DFT results

| Crystal | Space group | System | Theory | Remark | Atomic volume [Å3/atom] |
|---|---|---|---|---|---|
| triclinic C$_{5}$H$_{4}$N$_{2}$O$_{3}$Te$_{2}$ | P-1 | - | HSE06+D3(BJ) | - | 13.4 |
| hexagonal Hf$_{5}$Si$_{3}$ | P6$_{3}$/mcm | - | DFT (PBEsol) | - | 18.0 |
| orthorhombic TcPt$_{3}$O$_{6}$ | Cmmm | - | MACE-MPA-0 (machine-learned potential) | - | 11.8 |
| Ni3AgSn2Sb | Cm | -3% biaxial strain in the (100) plane | r2SCAN+rVV10 | - | 16.7 |
| orthorhombic LuFeSi | Pnma | - | DFT (PBEsol) | - | 15.3 |
| Hf4BP3 | Pm-3m | at 1.5 GPa | MS1 | - | 16.7 |
| Cd2SnGeAs4 | I-42m | - | SevenNet-l3i5 (machine-learned potential) | - | 28.0 |
| AlIn3N3As | Pm | - | rev-vdW-DF2 | - | 16.9 |
| HfZrSe10 | Amm2 | -3.6% biaxial strain in the (001) plane | HSE06+D3(BJ) | - | 23.0 |
| tetragonal NiPd$_{2}$Fe | P4/mmm | +2% biaxial strain in the (001) plane | EAM (force field) | - | 13.3 |
| AtBr2F | Cmc21 | - | HSE06+D3 | doubtful: it relaxed to a cell whose proportions differ from the given one's by over 8% | 31.5 |
| monoclinic YAgSSe | P2$_{1}$ | - | DFT (PBEsol) | - | 22.2 |
| hexagonal SrAg$_{4}$Zn | P-6m2 | +1% biaxial strain in the (0001) plane | rMS-RPBEl | - | 21.6 |
| monoclinic Ta$_{2}$Mo$_{4}$C$_{3}$ | C2/m | -2.4% biaxial strain in the (001) plane | MACE-MPA-0 (machine-learned potential) | - | 12.6 |
| monoclinic Cs$_{2}$KHTe$_{2}$O$_{8}$ | C2/m | - | MACE-MPA-0 (machine-learned potential) | - | 21.3 |
| hexagonal Rn | P6$_{3}$/mmc | - | r2SCAN+D3(BJ) | - | 66.2 |
| orthorhombic YWO$_{4}$ | Cmmm | -1.5% biaxial strain in the (010) plane | SevenNet-l3i5 (machine-learned potential) | - | 13.3 |
| orthorhombic Fe$_{2}$OTeCl$_{2}$ | Pmmn | at 1 GPa | r2SCAN+rVV10 | - | 18.8 |
| monoclinic KYSiSe$_{2}$S$_{2}$ | P2$_{1}$ | - | hybrid DFT (HSE06) | - | 26.8 |
| tetragonal germanium diselenide (GeSe$_{2}$) | I-42d | -1.5% biaxial strain in the (110) plane | DFT (PBEsol) | - | 26.5 |
| SeO4 | C2/c | - | DFT (LDA) | not the ground state; doubtful: it relaxed to a cell whose proportions differ from the given one's by over 8% | 14.5 |
| hexagonal FeNi$_{7}$ | P-6m2 | - | DFT (LDA) | - | 10.1 |
| trigonal Ru$_{6}$PtNi$_{2}$ | P-3m1 | at 6 GPa | PET-OMat-S (machine-learned potential) | - | 13.2 |
| rhombohedral Cs$_{3}$TeO$_{3}$F$_{3}$ | R3 | - | DFT (PBEsol) | - | 21.3 |